Calculated properties

LAK on r2SCAN geometries predicts that an O atom (bonded to 2 Ga and 2 Zn; 3.61 Å from the defect) at an O vacancy holding two H (charge +2; as one H on metal and a hydroxyl; the missing O was bonded to 1 Ga and 3 Zn; nearest metals Ga at 1.7 Å, Zn at 2.3 Å, Zn at 2.8 Å, Zn at 3.0 Å and Zn at 3.4 Å) in amorphous Ga-Zn oxide (Ga:Zn = 1:2) (remark: such values missed their lab check; a learned potential made the glass) has a nuclear quadrupole coupling constant C_Q of ¹⁷O of 1.46 MHz.
transition-state theory on RPBE//r2SCAN+rVV10 gives the etch step (*Ge)(*Si)GeF2 + HF(g) + H2O(g) → (*Ge)GeF3 + *SiH + H2O(g) (HF breaking the Ge-Si back bond, with H2O as the proton's relay; once the site has reacted with 1 HF) on Si0.5Ge0.5(100)-(2×1), with one H on each dimer atom (at the Ge that starts bonded to F at 1.75, F at 1.77, Si at 2.39 and Ge at 2.43 Å, whose 2.39 Å bond breaks, 1.22 nm² cell) (remark: r2SCAN+rVV10 missed its lab check on barriers; a lower path may exist; one random arrangement of the alloy) a log10 k (k in s⁻¹, reaction from the adsorbed state, 25 °C) of -20.4.
ωB97X-D3(BJ) predicts that the saddle point for the gas-phase Ta(NH2)3I2 + NH3 → Ta(NH2)4I + HI protonolysis reaction (singlet pathway) has a r(Ta–I) for the bond being broken of 4.21 Å, a Mayer bond order for the Ta-I bond being cleaved of 0.07, a r(H–N) for the bond being broken of 1.68 Å, a Mayer bond order for the H-N bond being cleaved of 0.16, a Ta-N distance (forming bond) of 2.06 Å and a Mayer bond index for the forming Ta-N bond of 0.96.
LAK ΔSCF on r2SCAN geometries predicts that an O atom (of a hydroxyl; neighbours Zn at 2.03 Å (which has 4 O), Zn at 2.04 Å (4 O), Zn at 2.14 Å (4 O); H at 0.985 Å; 0.98 Å from the defect) at interstitial H (charge -1; as a hydroxyl; nearest metals Zn at 2.5 Å, Zn at 2.5 Å, Zn at 2.5 Å, Zn at 2.8 Å and Ga at 3.2 Å) in In-Ga-Zn oxide (amorphous, 1:1:4 metal atomic ratio) (remark: a learned potential made the glass; it may ionize in a larger cell; metals trap two of the electrons, and in HSE06 such forms are almost never as stable as charge +1; without the cell's charged background, about 0.2 eV higher per unit of positive charge) has an O 1s binding energy relative to the average for oxygen in the defect-free film of 1.72 eV.
r2SCAN+rVV10 gives the reaction Ca-O + H2 → Ca-H + H-O of one molecule with one Ca-O bond in amorphous phase of CaMgSi2O6 (at one 2.36 Å bond picked as typical, with the attacked Ca bonded to 6 O, and the leaving O to 1 Si, 1 Mg and 1 Ca at angles of 104° and 129° to the bond, in the product) (remark: a learned potential made the glass; other bonds change too; the attacked bond doesn't fully break) a Ca–O distance (attacked atom to leaving atom) of 2.72 Å, a Ca–H distance (attacked atom to the molecule's attacking atom) of 2.22 Å, a distance between the molecule's attacking and transferred hydrogen atoms of 3.26 Å and an interatomic distance between the departing O and the migrating H of 1.01 Å.
HSE06 ΔSCF on r2SCAN geometries gives amorphous gallium zinc oxide with an atomic Ga:Zn ratio of 2:1 (quenched, defect-free, sample ID 4) (remark: such values missed their lab check; a learned potential made the glass) a change in the site-averaged binding-energy spacing ΔEB(O 1s − Ga 2p) on going from crystalline β-Ga2O3 to the sample of -0.08 eV and an offset of the average oxygen 1s minus zinc 2p binding-energy difference from the crystalline ZnO value of -0.10 eV.
r2SCAN meta-GGA predicts that a Zn atom (with a share of the trapped electrons; neighbours O at 1.97, 2.03 and 2.28 Å; nearest metal Ga at 2.36 Å; 2.78 Å from the defect) at interstitial H (charge -1; as a hydroxyl; nearest metals Zn at 2.2 Å, Ga at 2.2 Å, In at 2.7 Å, Zn at 2.8 Å and Ga at 3.1 Å) in In-Ga-Zn oxide (amorphous, 1:2:1 metal atomic ratio) (remark: not checked against measurements; a learned potential made the glass; metals trap two of the electrons, and in HSE06 such forms are almost never as stable as charge +1; without the cell's charged background, about 0.2 eV higher per unit of positive charge; with the core hole its sign may differ) has a Zn 1s XPS binding energy shift (initial-state approximation) referenced to the mean of all Zn sites in the defect-free film of 0.49 eV and an initial-state ΔBE(Zn 1s) vs. the same atom without the defect of 0.38 eV.
DD-r2SCAN predicts that a Sb–C defect pair (Sb_Si–C_i) in Si (spin state with total moment 0 μB for defect charge +1 and 1 μB for defect charge 0) (remark: such barriers missed their lab check, and real ones can be far lower) has an Eb (Marcus), hole capture, q = 0 of 0.34 eV.
DD-PBE0 on HSE06 geometries gives Ru substituting for Zn (Ru_Zn) in ZnO (charge 0, spin 2, about Cs symmetry, nucleus: Zn with 4 O at 1.96 to 1.97 Å, 3.15 Å from the atom with the most spin, mean of 2 alike) (remark: the isotropic part lacks core polarization) a ⁶⁷Zn isotropic hyperfine interaction A_iso of -0.94 MHz and a ⁶⁷Zn anisotropic hyperfine constant b (A∥ = a + 2b) of -0.23 MHz.
HSE06 ΔSCF on r2SCAN geometries predicts that an In–Si defect pair (In_Hf–Si_Hf) in monoclinic HfO2 (P21/c) (charge -1, atom: Si with 4 O at 1.63 to 1.71 Å, part of the defect) (remark: such values missed their lab check; the frozen core may make Si's shifts 10 to 20% too large) has a Si 2p BE shift referenced to the silicon-on-hafnium defect with charge 0 of -0.33 eV.
r2SCAN-D4/SMD//B3LYP-D4 predicts that the aqueous cleavage of the Ti-N bond of Ti(OH)3-NH2 (a cluster model of the oxidised surface of a nitride of Ti) by H2O2 (keeping its O-O bond) (3 further explicit waters, etchant at 1 mol/L, a path on which the metal first binds the new group) (remark: this method missed its lab check; the change with temperature is unreliable; the metal has fewer neighbors than in many solids, so may react far more easily than its film; the metal may hold too few waters; ωB97M-V's barriers on metals are below measured ones) has a log10(k_Eyring/s⁻¹) per bond at 80 °C with 1 mol/L etchant of 6.9.
r2SCAN on r2SCAN+rVV10 geometries gives one CH4 molecule in amorphous GeSe2 (remark: not checked against measurements; a learned potential made the glass; in some cells the gas only turns or shifts at the saddle, or the barrier is only a lower bound for its path, or a lower path may be missing, or counted from a lower form of the glass) a diffusion energy barrier ΔE_diff (top of the easiest pathway through the glass, with the lowest-energy site as zero), median value for 5 cells of 1.06 eV.
r2SCAN+rVV10 predicts that a freestanding (001)-oriented monoclinic HfO2 (P21/c) thin film with a thickness of 6 cation layers (2×1 cell, bare, 1 Y_Hf + 1 H_i per 53 Å² cell, dopants in the outermost cation layer) (remark: not checked against measurements) has a site-averaged yttrium effective coordination number of 4.1, a mean Y bond distance of 2.192 Å, an average q_Bader(Y) of 2.23 e, a minimum separation d_min between yttrium and hydrogen atoms of 2.91 Å and a mean Δ(bond vector) far from dopants of 0.01 Å.
r2SCAN-D4/SMD//B3LYP-D4 predicts that Si–Si bond rupture in aqueous medium with OH⁻ as the etching species (silicon represented by the cluster Si(SiH3)(OH)2–SiH3) (with 2 extra explicit water molecules and 1 M etchant, via an associative route) (remark: this method missed its lab check) has a free energy of the product complex with respect to the isolated reactants at 25 °C of -130.6 kJ mol⁻¹.
r2SCAN molecular dynamics predicts that one impact of a neutral 50 eV Ar atom on clean MgO(100) surface (incident along the normal, aimed at a point 0.1 Å from the middle of the widest gap between the top atoms, on a line that passes 1.40 Å from O at the top and 1.45 Å from Mg at the top, slab at 0 K) (remark: the total energy wasn't well conserved; one trajectory, not a mean) has a final Ek(remaining atoms) at t = 525 fs of 11.05 eV, an increase in potential energy at the end of the 525 fs run of 17.83 eV and an energy transferred to the surrounding solid, modelled by damping, over the full 525 fs trajectory of 22.68 eV.
RPBE ΔSCF on r2SCAN+rVV10 geometries gives a surface Co atom (bonded to 9 Co, and to W of the adsorbate; level with the adsorbate-free surface's top heavy atom) beside the adsorbed product of the step WF5* → WF4* + F* (earlier: WF6 dissociates at its bond to F) on clean (0001) surface of cobalt (coverage 1.19 × 10¹⁴ cm⁻²) (remark: its lab check passed, but had no case like this; the product may have lower forms; about the mean of a spin-split line) a ΔBE(Co 2p3/2) vs. the substrate peak of 0.43 eV.